Calculated properties

HfSiO4 in non-crystalline form, reaction Hf-O + CH3OH → Hf-OCH3 + H-O of one molecule with one Hf-O bond, at one 2.19 Å bond picked as typical, with the attacked Hf bonded to 7 O, and the leaving O to 1 Si and 2 Hf at angles of 87° and 136° to the bond, before the molecule comes | r2SCAN+rVV10 (remark: a learned potential made the glass) | Bader charge on the attacked Hf atom: 2.65 e | Bader charge of the leaving oxygen: -1.53 e